{"formula": "gas-phase dissociative electron attachment e⁻ + WCl5(OSiMe3) → WCl4(OSiMe3) + Cl⁻", "xc": "ωB97M-V//ωB97X-D3(BJ)", "remark": "not checked against measurements; far from the other functionals", "thermochemical threshold energy at 0 K [eV]": -1.62}
{"formula": "loss of the (CH3)3CN ligand from W((CH3)3CN)* to the W(110) surface, leaving W*", "xc": "rev-vdW-DF2", "W-C distance in the transition state (breaking bond) [Å]": 3.68, "magnitude of the transition state's imaginary frequency (rigid slab) [cm-1]": 60, "zero-point correction to the forward barrier [eV]": 0.00}
{"formula": "C_O near the a-Al2O3/a-InGaZnO4 interface", "case": "d_int = 0.1 Å (in a-InGaZnO4, from interface #2)", "xc": "HSE", "remark": "one site in one model; one charge is only metastable; this method missed its lab check", "transition level above valence band of amorphous InGaZnO4 (0/-1) [eV]": 3.80}
{"formula": "α-Al2O3", "case": "complex formed by an O monovacancy and a C dopant on an Al site, total spin moment of 0 μB in the +3 charge state and 1 μB in the +2 charge state, with a metastable structure in the +3 charge state", "xc": "DD-r2SCAN", "remark": "one charge is never the lowest (negative U)", "transition level above valence band (+3/+2) [eV]": 4.25, "transition level below conduction band (+3/+2) [eV]": 5.90}
{"formula": "F-43m BAs with [Se_As] = 1.1×10²¹ cm⁻³ (3.12% of As sites)", "case": "periodic neutral impurities, r2SCAN lattice of the undoped host, spin-orbit coupling neglected", "xc": "TASK on r2SCAN geometries", "remark": "not checked against measurements", "band velocity relative to the undoped band's (corrected for the array's band folding, at the Fermi surface)": 0.95, "spectral weight kept by the unfolded band (at the Fermi surface) [%]": 86, "share of the band on Se (at the Fermi surface) [%]": 7.0, "share of the band on the replaced atom before doping (at the Fermi surface) [%]": 1.8}
{"formula": "In-Ga-Zn oxide (amorphous, 2:1:2 metal atomic ratio)", "case": "Ga atom (bonded to 4 O at 1.83 to 1.87 Å), sample 7, generated by quenching, no defect introduced", "xc": "r2SCAN with semicore states", "remark": "such values missed their lab check; a learned potential made the glass", "quadrupole coupling C_Q of ⁷¹Ga [MHz]": -11.3}
{"formula": "*CH2NH2 → *CHNH2 + *H over Pt(111)", "xc": "harmonic transition-state theory on rev-vdW-DF2", "remark": "this method missed its lab check on barriers", "log10 of the forward rate constant in s⁻¹ (200 °C)": 5.3, "log10 of the forward rate constant in s⁻¹ (300 °C)": 6.6, "log10 of the forward rate constant in s⁻¹ (400 °C)": 7.5, "log10 of the backward rate constant in s⁻¹ (300 °C, per site at unit coverages)": 5.7}
{"formula": "2×2-reconstructed AlN(0001) with N adatoms and H termination outside the reaction site", "case": "reaction SiH3* + H* → SiH4(g) (recombinative desorption) at an adatom and the nearest rest atom (N-SiH3 and Al-H), 1.00 nm² simulation cell", "xc": "r2SCAN+rVV10", "remark": "this method missed its lab check on barriers", "activation barrier [eV]": 2.93, "reverse barrier (from the adsorbed products) [eV]": 0.06, "overall barrier (largest rise from any state to a later one, desorption included) [eV]": 3.46}
{"formula": "amorphous HfO2 with 6.7 OH per nm²", "case": "band of the Hf-O stretch of OH bonded to Hf (mixed with the bend of OH bonded to Hf; 2 modes per cell) at the reacting site before the step O-H* + MoO2Cl2 → O-MoO2Cl* + HCl, 1.2 nm² cell", "xc": "rev-vdW-DF2", "remark": "such values missed their lab check in r2SCAN+rVV10; one small patch, and a learned potential made the glass", "harmonic wavenumber (intensity-weighted mean) [cm-1]": 544}
{"formula": "In2O3 (amorphous)", "case": "reaction In-O + H2 → In-H + H-O of one molecule with one In-O bond, attack on the In of one InO5 unit, at a 2.05 Å bond selected for a low-lying product, leaving O shared by 3 In at 100° and 141° to that bond", "xc": "transition-state theory on r2SCAN+rVV10", "remark": "not checked against measurements; a learned potential made the glass; may be several orders of magnitude too high; the search is unsure in glasses with a metal; reducing the cations instead may be far more favourable; the attacked bond doesn't fully break; no tunnelling or back reaction", "log10 of the rate constant in s⁻¹ (once the molecule is beside the bond, 25 °C)": 10.8, "log10 of the rate per bond in s⁻¹ (in equilibrium with the gas at 1 bar, 25 °C)": -9.7}
{"formula": "corundum-type Ga2O3", "case": "Re dopant on a Ga site", "xc": "G0W0@r2SCAN + r2SCAN relaxation energies", "remark": "spin-orbit coupling matters here, and is left out; less sure for a partly filled d or f shell; an unsure finite-size correction; the host's gap may be too narrow; not converged with the cell's size; not checked against measurements", "transition level above valence band (+4/+3) [eV]": 1.48}
{"formula": "SiH2Cl2 on Mo3Si(110) with Si termination and an Cl precoverage of 8.9 per nm²", "case": "periodic surface cell of 1.35 square nanometres", "xc": "rev-vdW-DF2", "remark": "it may split as it lands", "Cl-Si bond length within the adsorbate [Å]": 2.06, "Si-H bond length within the adsorbate [Å]": 1.48}
{"formula": "Si dangling bond (backed by three C) with B in place of the Si near the interface of SiO2 on the polar faces of 4H-SiC (model 3)", "case": "0.7 Å deep in 4H-SiC, interface 1, Si-face (0001) 4H-SiC/SiO2", "xc": "HISS", "remark": "one site in one model; shallow levels aren't counted", "stable charge with the Fermi level at the VBM of 4H-SiC [e]": 0.00, "stable charge with the Fermi level at the CBM of 4H-SiC [e]": -1}
{"formula": "reconstructed clean β-Si3N4(0001)", "case": "one impact of a neutral 25 eV N atom, normal impact, in-plane distance from the aim point 1.78 Å for N (depth 0.8 Å) and 0.46 Å for Si (depth 1.9 Å), sample at 0 K, depths referenced to the topmost host atom, negative outward", "xc": "r2SCAN molecular dynamics", "remark": "one trajectory, not a mean", "kinetic energy of the projectile (at 22.6 fs) [eV]": 6.80, "kinetic energy of the projectile (at 29 fs) [eV]": 7.08, "kinetic energy of the projectile (at 42.4 fs) [eV]": 5.26, "kinetic energy of the projectile (at 93.9 fs) [eV]": 1.01, "kinetic energy of the projectile (at 162.5 fs) [eV]": 0.95, "kinetic energy of the projectile (at 219.4 fs) [eV]": 0.15}
{"formula": "amorphous SnO2", "case": "one H2 molecule, at one cell's bottleneck, in a ring of 4 Sn and 4 O atoms, centred 1.57 Å from the nearest atom of the undisturbed glass, closest contact H to O 1.82 Å, at the transition state", "xc": "r2SCAN+rVV10", "remark": "a learned potential made the glass; bonds of the glass change; for the intact gas, which may also react with the glass", "harmonic wavenumber of the guest with the glass held still (highest mode) [cm-1]": 4250, "harmonic wavenumber of the guest with the glass held still (2nd highest mode) [cm-1]": 1190, "harmonic wavenumber of the guest with the glass held still (3rd highest mode) [cm-1]": 780, "harmonic wavenumber of the guest with the glass held still (4th highest mode) [cm-1]": 740, "harmonic wavenumber of the guest with the glass held still (5th highest mode) [cm-1]": 440}
{"formula": "amorphous In-Zn oxide (In:Zn = 2:1)", "case": "O atom (bonded to 2 In and 2 Zn at 1.96 to 2.23 Å), defect-free, quenched sample 4", "xc": "LAK on r2SCAN geometries", "remark": "such values missed their lab check; a learned potential made the glass", "quadrupole coupling C_Q of ¹⁷O [MHz]": 1.90}
{"formula": "amorphous Ga-Zn mixed oxide with a molar Ga-to-Zn ratio of 2:1", "case": "Ga atom (neighbours O at 1.80, 1.82, 1.86 and 1.88 Å; nearest metal Zn at 2.72 Å; 4.77 Å from the defect) at an O vacancy holding one H (charge 0; as H on metal; the missing O was bonded to 2 Ga and 2 Zn; nearest metals Ga at 1.8 Å, Ga at 2.0 Å, Zn at 2.1 Å, Zn at 2.7 Å and Zn at 2.8 Å)", "xc": "HSE06 on r2SCAN geometries", "remark": "a learned potential made the glass; this form is never the stable one in HSE06", "net s spin on the atom (in its PAW sphere) [electrons]": 0.003, "net p spin on the atom (in its PAW sphere) [electrons]": 0.002, "net d spin on the atom (in its PAW sphere) [electrons]": 0.001}
{"formula": "GaAs (110) surface, otherwise clean", "case": "reaction SiH3* → SiH2* + H* (decomposition of an adsorbed fragment; the group's H moves to a surface Ga atom that is two bonds from its site, and its Si atom bonds to a surface As atom that is three or more bonds from its site) at two bonded surface atoms (Ga-SiH3 and As-H), 1.35 nm² simulation cell", "xc": "HSE06-D3(BJ)//r2SCAN+rVV10", "remark": "not checked against measurements", "reaction energy [eV]": 0.17, "reaction energy (to the product, at the best site found) [eV]": 0.04}
{"formula": "reaction MoI4(a) + H(a) → MoI3(a) + HI(a) on Si-terminated (112) tetragonal MoSi2 precovered to 7.3 H per nm²", "case": "periodic surface cell of 1.24 square nanometres", "xc": "harmonic transition-state theory on r2SCAN+rVV10//rev-vdW-DF2", "remark": "the same calculation in rev-vdW-DF2 missed its lab check on clean surfaces' barriers; the surface itself rearranges; the layer rearranges into a higher form than its reference, and a lower one may exist; it may split as it lands; only an estimate, as no saddle converged; may be too fast, as any rise to the separated fragments isn't counted", "log10 of the forward rate constant in s⁻¹ (200 °C, per site at unit coverages)": -9.3, "log10 of the forward rate constant in s⁻¹ (300 °C, per site at unit coverages)": -5.5, "log10 of the forward rate constant in s⁻¹ (400 °C, per site at unit coverages)": -2.7}
{"formula": "Ag", "sg": "#225", "case": "unsupported (111) film with a thickness of 1.19 nm, made, 5-atomic-layer slab, ordered H adsorption on the top side at a coverage of 6.9 × 10¹⁴ atoms/cm², conduction along [1-21] at 300 K", "xc": "PBEsol on rescaled r2SCAN geometries", "remark": "not checked against measurements", "ballistic conductance per width (Fermi level shifted by -0.2 eV) [G₀/nm]": 11.1, "ballistic conductance per width (Fermi level shifted by -0.1 eV) [G₀/nm]": 9.79, "ballistic conductance per width (Fermi level shifted by +0.1 eV) [G₀/nm]": 9.63, "ballistic conductance per width (Fermi level shifted by +0.2 eV) [G₀/nm]": 10.3}
{"formula": "one zinc atom adsorbed on a 1T-phase PtSe2 monolayer", "xc": "transition-state theory on rev-vdW-DF2 with r2SCAN+rVV10's prefactor", "remark": "the same calculation in r2SCAN+rVV10 missed its lab check on barriers; only a scale, as the barrier is under 3 kT", "rate per path of hopping in the easiest direction (25 °C) [s⁻¹]": 1.9e+12, "rate per path of hopping in the easiest direction (100 °C) [s⁻¹]": 2.3e+12, "rate per path of hopping in the easiest direction (250 °C) [s⁻¹]": 2.9e+12, "rate per path of hopping in the easiest direction (400 °C) [s⁻¹]": 3.3e+12}
{"formula": "a single Cl adatom on Fe(100)", "xc": "RPBE", "distance to the nearest Fe atom (at its lowest site) [Å]": 2.39, "height above the clean surface's outermost atom (at its lowest site) [Å]": 2.14, "Bader charge (at its lowest site) [e]": -0.65, "magnitude of its Hirshfeld spin moment (at its lowest site) [μB]": 0.16}
{"formula": "EtOH adsorbate on bare TiC(100)", "case": "molecularly adsorbed at 0.82 per nm²", "xc": "vdW-DF2", "shortest bond from adsorbate O to surface Ti [Å]": 2.32}
{"formula": "Rh(111) (clean surface)", "case": "ordered monolayer of the alkyne C8H6 (R-C≡CH → RCC* + ½ H2, R = phenyl)", "xc": "optB88-vdW on rev-vdW-DF2 geometries", "remark": "this kind of calculation missed its lab check", "packing density with the lowest energy per molecule (out of 3.22, 4.02 and 4.6) [molecules/nm²]": 4.02}